Simulation summary

rev-vdW-DF2//r2SCAN+rVV10 run on F-covered monoclinic HfO₂(1̄11), 18.3 F atoms/nm², ligand transfer F* + NbCl5 → Cl* + NbFCl4, which hands Cl to a top Hf atom (originally bonded to 5 F and 3 O), lateral cell area of 1.31 nm² (remark: r2SCAN+rVV10 missed its lab check on barriers; a higher saddle may lie on the way; the product has a lower form; the starting site has a lower form; the surface is metastable, as it has a lower form) finished: maximum energy climb along the path through desorption, from any state to a later one = 1.17 eV
transition-state theory on optB88-vdW//r2SCAN+rVV10 run on Ru(0001) (clean surface), reaction [CH3S]* + Ru(tmm)(CO)3 → [CH3S]Ru(tmm)(CO)2* + CO (Ru(tmm)(CO)3 = tricarbonyl(trimethylenemethane)ruthenium) at a full inhibitor layer of methanethiol (bound by MeSH → CH3S* + ½ H2; 6.3 per nm²), less one molecule per cell,, supercell area 1.57 nm², p_gas = 10 Pa (remark: not checked against measurements; a spectator ligand has slipped on or left its metal; from a constrained structure, not a true saddle; the product can fall back, so it assumes a further step that takes 1 s; the separated products may be too high; with estimated vibrations) finished: log10(r_net / s⁻¹) per site at 150 °C, competing reactions neglected = -7.5, log10(r_net / s⁻¹) per site at 250 °C, competing reactions neglected = -6.0, log10(r_net / s⁻¹) per site at 350 °C, competing reactions neglected = -5.0
LAK with a full core hole on r2SCAN geometries run on amorphous In-Ga-Zn-O (In:Ga:Zn = 5:1:3), O atom (of a hydroxyl; neighbours In at 2.21 Å (which has 6 O), In at 2.25 Å (5 O), In at 2.37 Å (6 O); H at 1.000 Å; 1.0 Å from the defect) at interstitial H (charge +1; as a hydroxyl; nearest metals Zn at 2.3 Å, In at 2.6 Å, In at 2.7 Å, In at 2.8 Å and In at 2.9 Å), 1 eV broadening, energies calibrated against the measured ZnO peak (remark: such values missed their lab check; a learned potential made the glass) finished: O K-edge XANES onset energy at σ = 0.25 Mb = 532.92 eV, O K-edge XAS intensity-weighted average energy (IWAE, 528–548 eV) = 539.58 eV, energy of the 1st of 3 peaks in the oxygen K-edge X-ray absorption spectrum = 534.1 eV, O K-edge NEXAFS peak energy (2nd peak out of 3) = 536.9 eV, O K-edge absorption peak energy (3rd of 3 peaks) = 539.6 eV
RPBE//rev-vdW-DF2 run on CO-precovered Rh(111) (7.9 CO per nm²) with adsorbed SiCl₂, simulation cell of 1.01 nm² in the surface plane (remark: the same calculation in rev-vdW-DF2 missed its lab check on clean surfaces) finished: energy of adsorption (negative = exothermic) = -1.42 eV, adsorption energy relative to that on the clean surface (positive = destabilized) = 1.11 eV
DD-PBE0 run on molecular O₂ interstitial defect in amorphous GaZnO (Ga/Zn = 1/5) (remark: a learned potential made the glass; not checked against measurements, and a related check on crystals missed) finished: std. dev. of the (0/-2) CTL over sites bordering voids = 0.20 eV, std. dev. of the (0/-1) CTL over sites bordering voids = 0.22 eV, std. dev. of the (-1/-2) CTL over sites bordering voids = 0.24 eV
PBE0-D3(BJ)/SMD//B3LYP-D4 with no outer waters run on complex formation step C₂H₃N₃ + [Cr(H₂O)₆]³⁺ ⇌ [Cr(C₂H₃N₃)(H₂O)₅]³⁺ + H₂O in aqueous medium, ligand, in any protonation state: 1,2,4-triazole (remark: the same calculation in ωB97M-V/SMD missed its lab check; the method's mean absolute error on like measurements is 8.8 log units) finished: log10 of the stability constant at 25 °C = 3.9
r2SCAN+rVV10 run on β-Si₃N₄(0001) functionalized with NH₂ at 6.0/nm² and NH at 6.0/nm², band of the antisymmetric Si-N stretch of NH bonded to two Si (mixed with the bend of NH bonded to two Si; one mode per cell) at the reacting site before the step N-H* + MoF6 → N-MoF5* + HF, lateral cell size 1.5 nm² finished: ⟨d⟩ of the stretching bonds = 1.709 Å, Cartesian interatomic force constant along the bond = 20.4 eV/Å²
HSE06 on r2SCAN geometries run on Si₃Ge (P-4m2) with a substitutional Al concentration of 7.5×10²⁰/cm³ (2.08% of Si lattice sites), ordered alloy, periodic array of neutral dopants, site beside 2 Si and 2 Ge, at the undoped r2SCAN lattice, site symmetry mm2, no spin-orbit coupling (remark: not checked against measurements; another form is close in energy, and other methods may prefer it) finished: free-hole-to-acceptor ratio p/NA = 1
PBE0-D3(BJ) on r2SCAN+rVV10 geometries run on Si₃₂P₄O₇₄ model of phosphosilicate glass with one phosphorus atom per eight silicon atoms, reaction Si-O + H2 → Si-H + H-O of one molecule with one Si-O bond, site selected as typical, Si–O distance 1.62 Å, first shell of 4 O for the attacked Si and 2 Si for the leaving O, Si–O–Si = 148° (remark: not checked against measurements; the glass is a bond-switching model) finished: ΔE(free molecule + empty glass → pre-reaction complex) = 0.07 eV
r2SCAN run on amorphous In-Ga-Zn-O (In:Ga:Zn = 1:3:6), Zn atom (bonded to 4 O; 3.50 Å from the defect) at interstitial H (charge -1; as H on metal; nearest metals Zn at 1.6 Å, Zn at 1.7 Å, Zn at 2.7 Å, Zn at 3.0 Å and Zn at 3.0 Å) (remark: not checked against measurements; a learned potential made the glass; usually not the lowest form at this charge; without the cell's charged background, about 0.2 eV higher per unit of positive charge; with the core hole its sign may differ) finished: Zn 1s BE shift (initial state only) vs. mean Zn BE of the defect-free film = 0.28 eV, defect-induced initial-state shift in the Zn 1s binding energy of the same atom = 0.17 eV
rev-vdW-DF2 run on Ni/Si-terminated NiSi(111) with one Si atom in the outermost plane replaced by Zn, indexed with b < a < c (remark: this method missed its lab check on pure metals) finished: formation energy of substitutional Zn on the Si site (referenced to the elemental solids) = 0.18 eV, segregation energy relative to the equivalent site 4.9 Å below the surface (negative if this site is favored) = -0.47 eV
PBE0-D3(BJ) run on gas-phase reaction Al(C2H5)2I → Al(C2H5)I + C2H5 (remark: not checked against measurements) finished: reaction enthalpy at 298 K = 298.9 kJ mol⁻¹, ΔS_reaction (T = 298 K, P = 1 bar) = 203 J/(mol K)
scalar-relativistic r2SCAN run on free pair of neutral oxygen and iodine atoms, spin treatment: unrestricted, state: lowest found finished: S² expectation value at an internuclear distance of 0.2 Å = 0.75, S² expectation value at an internuclear distance of 0.25 Å = 0.75, S² expectation value at an internuclear distance of 0.3 Å = 0.75, S² expectation value at an internuclear distance of 0.35 Å = 0.75, S² expectation value at an internuclear distance of 0.4 Å = 0.75, S² expectation value at an internuclear distance of 0.45 Å = 0.75
r2SCAN run on amorphous InGaZnO₄ quenched at 270 K/ps, O atom (bonded to 2 In and 1 Zn; 3.01 Å from the defect) at interstitial H (charge -1; as a hydroxyl; nearest metals Ga at 2.5 Å, Zn at 2.6 Å, Ga at 2.6 Å, In at 2.8 Å and Ga at 3.0 Å) (remark: such values missed their lab check; a learned potential made the glass; metals trap two of the electrons, and in HSE06 such forms are almost never as stable as charge +1; includes a lasting rearrangement of the glass) finished: nuclear quadrupole coupling constant C_Q of ¹⁷O = 3.72 MHz, electric field gradient asymmetry parameter = 0.54
r2SCAN run on 2H-aluminium nitride, interstitial H, net spin moment: 0 μB for charge +1, 1 μB for charge 0, metastable defect configuration for charge 0 (remark: one charge is never the lowest (negative U)) finished: mass-weighted atomic displacement between the relaxed +1 and 0 charge states = 2.60 amu^½ Å, ΔR_max between charge states +1 and 0 = 0.36 Å
collision-limit rate theory on PBE0-D3(BJ)//ωB97X-D3(BJ) run on gas-phase ligand exchange between HfF₄ and BH₃ to form HfHF₃ and BH₂F (remark: not checked against measurements; no saddle was found, and the real rate may be far lower) finished: log10 of an upper limit on the rate constant (cm³ molecule⁻¹ s⁻¹) at 100 °C in the high-pressure limit = -16.8, log10 of an upper limit on the rate constant (cm³ molecule⁻¹ s⁻¹) at 200 °C in the high-pressure limit = -14.9, log10 of an upper limit on the rate constant (cm³ molecule⁻¹ s⁻¹) at 300 °C in the high-pressure limit = -13.7, log10 of an upper limit on the rate constant (cm³ molecule⁻¹ s⁻¹) at 400 °C in the high-pressure limit = -12.9
ωB97X-D3(BJ) run on gas-phase ligand exchange between SiH(CH₃)₃ and Si₂H₆ to form SiH₂(CH₃)₂ and CH₃SiH₂SiH₃ finished: length of the new silicon–hydrogen bond in the first reaction product = 1.49 Å, first-product Mayer bond order for the newly created Si–H bond = 0.95, Hirshfeld charge q(Si) in the first product = 0.34 e, d(Si–C) of the new bond in the second product = 1.88 Å, MBO(Si–C) for the new bond in the second product = 1.11, Hirshfeld net atomic charge on the silicon atom at the site of reaction in the second product = 0.23 e
LDA run on wurtzite AlN co-doped with Be (16.7% of cation sites) and Ti (16.7% of cation sites), σ = 0, single SQS configuration, Al₃₂Be₈Ti₈N₄₈ (remark: the same calculation in HSE06 missed its lab check) finished: computed band-gap energy (counting any defect levels) = 1.81 eV
LAK + Boltzmann transport with a constant relaxation time run on AlB2-type zirconium boride in P6/mmm, geometry optimized at the r²SCAN level (remark: the same calculation in r2SCAN missed its lab check on Hall coefficients for a constant mean free path) finished: ordinary Hall coefficient for B ∥ a and ωcτ ≪ 1 at 295 K (RH < 0 for electrons) = -21.3 ×10⁻¹⁰ m³/C, low-field ordinary Hall coefficient RH at 295 K for B ∥ c = -12.7 ×10⁻¹⁰ m³/C, orientation-averaged normal Hall coefficient at 295 K (low field, negative for n-type conduction) = -18.4 ×10⁻¹⁰ m³/C
rev-vdW-DF2 run on SiClN(CH₃)₂* → SiN(CH₃)₂* + Cl* on the Si-terminated tetragonal MoSi₂(112) surface (remark: not checked against measurements) finished: reaction energy E_rxn, non-interacting separate adsorbates = -0.08 eV
r2SCAN+rVV10//rev-vdW-DF2 run on *NH₃ + *F → *NH₂ + *HF on the mixed Al/Rh-terminated RhAl(110) surface (remark: not checked against measurements) finished: reaction energy E_rxn, non-interacting separate adsorbates = 1.05 eV
transition-state theory with Eckart tunneling on CCSD(T)//ωB97X-D3(BJ) run on gas-phase ligand exchange between TiCl₄ and SiH₂I₂ to form TiCl₃I and SiH₂ClI (remark: not checked against measurements; its basis overbinds saddles with such heavy atoms, so the barrier is probably too low) finished: log₁₀ of the second-order rate constant (cm³ molecule⁻¹ s⁻¹) in the infinite-pressure limit at 100 °C = -29.1, log₁₀ of the second-order rate constant (cm³ molecule⁻¹ s⁻¹) in the infinite-pressure limit at 200 °C = -26.1, log₁₀ of the second-order rate constant (cm³ molecule⁻¹ s⁻¹) in the infinite-pressure limit at 300 °C = -24.1, log₁₀ of the second-order rate constant (cm³ molecule⁻¹ s⁻¹) in the infinite-pressure limit at 400 °C = -22.7
r2SCAN+rVV10 run on monoclinic HfO₂, space group P21/c, doped with yttrium (6.25% of cation sites) and containing 1.56% compensating oxygen vacancies, lattice-matched to the polar phase's (001) plane under +1% biaxial strain, own minimum-energy orientation, cation disorder from a single Hf₃₀Y₂O₆₃ SQS finished: average effective coordination number of Y = 6.3, mean Y bond length = 2.244 Å, average effective coordination number of Hf = 6.7, mean Hf bond length = 2.132 Å, average effective coordination number of O = 3.4, mean O bond length = 2.137 Å
r2SCAN run on polar orthorhombic (Pca21) ZrO2 with Sr on 6.25% of the cation sites and compensating vacancies on 3.12% of the O sites, with the dopants filling adjacent cation planes in turn, normal to the polar phase's b axis, stress-free, Zr30Sr2O62 cell, single domain, axis 1 the long one and 3 along the polarization as counted from fluorite (remark: not checked against measurements) finished: piezo coefficient d33 = -1.1 pm/V, piezo coefficient d31 = -4.3 pm/V, piezo coefficient d32 = -3.1 pm/V, piezo coefficient d15 = -9.5 pm/V, piezo coefficient d24 = 6.2 pm/V, effective thin-film piezoelectric constant d33,f, clamped in plane, along c = -3.24 pm/V
ωB97M-V/SMD//B3LYP-D4 with 12 explicit outer waters run on reaction of [TaO(OH)₃(H₂O)₂] with H⁺ and Cl⁻ in water to give [TaCl(OH)₄(H₂O)] and H₂O (remark: not checked against measurements, and ωB97M-V/SMD's mean absolute error on binding constants is 1.8 log units) finished: log10(Keq) at T = 25 °C = 0.0, standard reaction Gibbs energy at 25 °C = -0.2 kJ mol⁻¹
r2SCAN+rVV10//rev-vdW-DF2 run on Ir(acac)(CO)2 adsorbed on Si-terminated IrSi(011) (axes b < a < c) precovered with 6.4 Cl per nm², 1.57 nm² cell, acac: acetylacetonate (remark: the same calculation in rev-vdW-DF2 missed its lab check on clean surfaces; the surface itself rearranges; the layer rearranges into a higher form than its reference, and a lower one may exist) finished: energy of adsorption (negative = exothermic) = -1.65 eV, adsorption energy relative to that on the clean surface (positive = destabilized) = 1.69 eV
HSE06 (partly with r2SCAN force constants) + T-matrix and Boltzmann transport run on diamond cubic Si in Fd-3m, interstitial Ag, charge +1, no free-carrier scattering (remark: the same calculation in r2SCAN missed its lab check on dopants that give free carriers; rough, as it's largely extrapolated to long waves) finished: 300 K lattice thermal conductivity at a defect density of 1E21 cm-3 = 21.1 W/m·K
ωB97M-V//ωB97X-D3(BJ) run on gas-phase dissociative electron attachment e⁻ + AlCpMe2 → AlMe2 + Cp⁻ (remark: not checked against measurements) finished: minimum energy thermochemically required for the reaction at 0 K = 1.73 eV
transition-state theory on r2SCAN+rVV10 run on Pt(111) (clean surface), reaction [C4H9S]* + MoO2Cl2 → Cl* + [C4H9S]MoO2Cl at a full inhibitor layer of butanethiol (bound by BuSH → C4H9S* + ½ H2; 5.4 per nm²), less one molecule per cell,, supercell area 1.67 nm², p_gas = 10 Pa (remark: not checked against measurements; from a constrained structure, not a true saddle; the adsorbed precursor is ionized, so this holds only at about one per cell; the products lie above the transition state; the top may be a constrained point on the way into the layer; with estimated vibrations) finished: Arrhenius activation energy of the reaction from the adsorbed state at 400 °C = 0.93 eV, log10(A / s⁻¹) for the reaction from the adsorbed state at 400 °C = 12.2, log10 k_fwd (k_fwd in s⁻¹, adsorbed reactant) at 400 °C = 5.2
PBEsol run on Be-doped rock-salt MgO (4 Be replacing Mg in 16 formula units), lowest arrangement found, stress-free, space group Pmn21, pseudocubic axes a ≤ b ≤ c (remark: the same calculation in r2SCAN+rVV10 missed its lab check) finished: polar soft-mode frequency ωSM along a = 340 cm-1, frequency of the soft mode polarized along b = 340 cm-1, frequency of the soft mode polarized along c = 319 cm-1, soft-mode share of the a-axis lattice permittivity = 0.11, Δε_soft/ε_ion along b = 0.11, fractional soft-mode contribution to ε_ion along c = 0.16
ωB97M-V//ωB97X-D3(BJ) run on gaseous InCl3(NH3), name: amminetrichloroindium (remark: not checked against measurements) finished: ionization energy without geometry relaxation = 11.16 eV, AIE = 10.16 eV, vertical first electron affinity = 0.24 eV, adiabatic electron affinity (EA_a) = 1.49 eV, negative-ion vertical detachment energy = 2.75 eV
r2SCAN run on interstitial Cs in amorphous SiO₂, in charge state +1, EF = (E_VBM + E_CBM)/2, averaged over the most favourable site per cell (remark: not checked against measurements; a learned potential made the glass) finished: solution energy relative to bulk Cs = -2.66 eV, E_sol (ref. free Cs atom) = -3.34 eV